Simulation summary

Compound & Symmetry & Case & Method & Remark & Result & measured \\
\hline
cubic sodium tetraselenoantimonate & I-43m, no. 217 & biaxial ε∥ = +1.2%, (001) plane & PBE & doubtful & εs 17.8 & - \\
Ag2SnHfO4 & Cm, no. 8 & - & rev-vdW-DF2 & - & cell volume per atom 13.3 A^3/atom & - \\
alpha-calcium pentafluoroaluminate & - & applied [001]–[010] shear of +1.5% & PBE+D3(BJ) & - & calculated energy band gap 7.12 eV & - \\
NiAs-type titanium monosulphide & - & +1% uniaxial strain parallel to [0001] & PBE & - & a-axis lattice constant 3.248 angstrom; lattice constant c 6.529 angstrom; ρ 4.451 g/cc; mean NN distance 2.486 angstrom; distance from titanium to the closest atom in its first coordination shell 2.486 angstrom; maximum distance from Ti to its first-shell neighbors 2.486 angstrom & unstrained TiS (hP4, P63/mmc): a = 3.3 Å; unstrained TiS (hexagonal, P63/mmc): density = 4.46 g/cm³ (theoretical density) \\
TaNb2C3 & Cm, no. 8 & - & WC & - & calculated energy band gap 0.00 eV & - \\
TiSnS2Se2 & P3m1 & - & PET-OMat-S+D3(BJ) (machine-learned potential) & - & lowest zone-center optical phonon frequency (negative if imaginary) 23.55 cm^-1 & - \\
InGaS2 & R3m, no. 160 & in the InGaSe2 lattice & HSE06@PBE & - & calculated energy band gap 0.99 eV & - \\
CoNiSn2 & Pmm2, no. 25 & +2.4% uniaxial strain parallel to [100] & PBE & - & maximum distance from Co to its first-shell neighbors 3.051 angstrom; avg. transverse strain εT -1.111 % & - \\